DFT results

SbVO<sub>4</sub> (No. 109), point defect v<sub>V</sub> (q = 0), 24-atom supercell, elemental reference states | r²SCAN+D3(BJ) | formation energy E<sub>f</sub>: 6.83 eV
MnRh6Pt (Pmmm), neutral H interstitial, 32-atom cell, from the pure elements | PET-OMat-S (machine-learned potential) | formation energy E<sub>f</sub>: 0.12 eV
NbTa<sub>2</sub>TiC<sub>3</sub> (No. 160), point defect Ta<sub>Nb</sub> (q = 0), 28-atom supercell, elemental reference states | PBEsol | formation energy E<sub>f</sub>: 0.00 eV
TiIr2In (P4/mmm), neutral Ti vacancy, 32-atom cell, from the pure elements | PBEsol | formation energy E<sub>f</sub>: 3.71 eV
Al<sub>2</sub>Ga<sub>2</sub>AsSb<sub>3</sub> (No. 8), point defect V<sub>Sb</sub> (q = 0) (site 3 of 6), 48-atom supercell, elemental reference states | LDA (remark: doubtful: it includes the strain energy of another functional's geometry) | formation energy E<sub>f</sub>: 3.10 eV
ordered Ga<sub>0.4</sub>Al<sub>0.6</sub>N (No. 160), point defect V<sub>N</sub> (q = 0) (site 5 of 5), 40-atom supercell, elemental reference states | PET-OMat-S+D3(BJ) (machine-learned potential) | formation energy E<sub>f</sub>: 4.25 eV
Ga<sub>2</sub>CuPtCa (No. 119), point defect Cu<sub>Ga</sub> (q = 0), 25-atom supercell, elemental reference states | PBEsol | formation energy E<sub>f</sub>: 0.93 eV
AuNiTe<sub>4</sub> (No. 10), point defect V<sub>Te</sub> (q = 0) (4-fold site), 24-atom supercell, elemental reference states | HSE06 (remark: doubtful: it includes the strain energy of another functional's geometry) | formation energy E<sub>f</sub>: 0.32 eV